We ran r²SCAN on Pt2NiSn intermetallic (P4/mmm) (remark: metallic, and in good metals electrons carry most of the heat) and found that its bulk modulus divided by modulus of rigidity is 2.61, its compressional wave velocity is 4.48 km/s, its sound velocity v_T (shear mode) is 2.26 km/s, its mean sound speed is 2.53 km/s, its Θ_D is 304 K and its theoretical minimum κ_L is 0.82 W m-1 K-1.
When ZnIn4Ga5 intermetallic (C2) is calculated with r²SCAN, the imaginary part of the dielectric constant due to interband transitions at 0.5 eV is 210, the imaginary part of the dielectric constant due to interband transitions at 0.75 eV is 135, the imaginary part of the dielectric constant due to interband transitions at 1 eV is 104, the imaginary part of the dielectric constant due to interband transitions at 1.25 eV is 76, the imaginary part of the dielectric constant due to interband transitions at 1.5 eV is 47 and the imaginary part of the dielectric constant due to interband transitions at 2 eV is 23.